DFT results

We ran transition-state theory on RPBE with r2SCAN+rVV10's prefactor on an isolated Hf adatom at the A step of stepped Ir(111) (square microfacet) (remark: the same calculation in r2SCAN+rVV10 missed its lab check on barriers) and found that its rate per path of hopping on the terrace (25 °C) is 160000 s⁻¹, its rate per path of hopping on the terrace (100 °C) is 4.4e+06 s⁻¹, its rate per path of hopping on the terrace (250 °C) is 1.9e+08 s⁻¹ and its rate per path of hopping on the terrace (400 °C) is 1.5e+09 s⁻¹.
We ran transition-state theory on r2SCAN+rVV10 on a single Mg adatom at an A step (with a square microfacet) of Os(0001) (remark: this method missed its lab check on barriers) and found that its rate per path of hopping on the terrace (25 °C) is 1.2e+11 s⁻¹.